Crystal & Space group & Theory & Eu 5d contribution to N(E$_{F}$) in states per eV per Eu atom & Eu 4f contribution to N(E$_{F}$) in states per eV per Eu atom & Gd 5d contribution to N(E$_{F}$) in states per eV per Gd atom & Gd 4f contribution to N(E$_{F}$) in states per eV per Gd atom & H 1s contribution to N(E$_{F}$) in states per eV per H atom \\
\hline
EuGdH4 & P4/mmm & r²SCAN & 0.43 & 1.00 & 0.62 & 0.015 & 0.011 \\